Simulation summary

HCOOH(ads) → HCOO(ads) + H(ads) on Ru(0001) at a CH2CHCH2 precoverage of 2.9 nm⁻², 1.02 nm² cell by harmonic transition-state theory on RPBE//rev-vdW-DF2 (remark: any barrier to entering the layer is left out) -> log₁₀ of the reaction probability per gas-surface collision at 300 °C, without blocking by the layer -4.2
dissociation of Si2H6* into SiH3SiH2* and H* on the Si-terminated C54 TiSi2(111) surface precovered with 5.9 I atoms/nm², 1.36 nm² cell by harmonic transition-state theory on RPBE//rev-vdW-DF2 (remark: the layer has a lower arrangement that the search missed; the surface itself rearranges; the layer rearranges into a higher form than its reference, and a lower one may exist; any barrier to entering the layer is left out) -> log₁₀ of the reaction probability per gas-surface collision at 300 °C, without blocking by the layer -16.4
SiHCl3* dissociation into SiCl3* and H* on the Si-terminated (112) surface of tetragonal MoSi2 with 8.1 preadsorbed Cl atoms per nm², 1.24 nm² cell by harmonic transition-state theory on optB88-vdW//rev-vdW-DF2 (remark: the same calculation in rev-vdW-DF2 missed its lab check on clean surfaces' barriers; the layer has a lower arrangement that the search missed; the surface itself rearranges; the layer rearranges into a higher form than its reference, and a lower one may exist; may include a further rebuilding of the surface; may be too fast, as any rise to the separated fragments isn't counted) -> log₁₀ of the reaction probability per gas-surface collision at 300 °C, without blocking by the layer -20.9
HCOOH* → HCO* + OH* on CH2CHCH2-precovered Mo(110) (2.7 CH2CHCH2/nm²), 1.12 nm² cell by harmonic transition-state theory on r2SCAN+rVV10//rev-vdW-DF2 (remark: the same calculation in rev-vdW-DF2 missed its lab check on clean surfaces' barriers; any barrier to entering the layer is left out) -> log₁₀ of the reaction probability per gas-surface collision at 300 °C, without blocking by the layer 0.0